## tetragonal Y$_2$MgSe$_4$ (I$\bar{4}$2d)
DFT (r2SCAN) results
in-plane (ab) hole effective mass: 0.96 m_0
c-axis hole effective mass: 0.52 m_0

## orthorhombic LiCuSbO$_4$ (Imma)
DFT (r2SCAN) results
effective hole mass parallel to a: 1.9 m_0
c-axis hole effective mass: 4.4 m_0
effective mass of holes in the b direction: 8.5 m_0

## rhombohedral K$_4$YAc$_3$O$_8$ (R$\bar{3}$m)
DFT (r2SCAN) results
in-plane (ab) hole effective mass: 1.2 m_0
c-axis hole effective mass: 5.7 m_0

## orthorhombic RbVO$_2$(SO$_4$) (P2$_1$2$_1$2$_1$)
DFT (r2SCAN) results
effective mass of holes in the b direction: 23 m_0
effective hole mass parallel to a: 40 m_0
c-axis hole effective mass: 46 m_0

## (UO2)2(C2O4)(OH)2·2H2O (P-1)
r2SCAN+rVV10 results
hole mass 2° off [10$\bar{1}$]: 1.7 m_0
hole mass m$_h$ at 3° off the b-axis: 7.3 m_0
hole mass 18° off [101]: 21 m_0

## monoclinic Sr$_2$CmRuO$_6$ (P2$_1$/c)
DFT (r2SCAN) results
valence-band hole effective mass at an angle of 12° to c: 1.1 m_0
effective mass of holes in the b direction: 1.2 m_0
m$_h$* (12° from a*): 1.4 m_0

## tetragonal Rb$_3$Hg$_2$F$_7$ (I4/mmm)
DFT (r2SCAN) results
in-plane (ab) hole effective mass: 1.0 m_0

## monoclinic DyHoTm$_2$N$_4$ (P2/m)
DFT (r2SCAN) results
effective mass of holes in the b direction: 0.47 m_0
effective hole mass parallel to a: 0.47 m_0
hole effective mass perpendicular to the ab plane: 0.48 m_0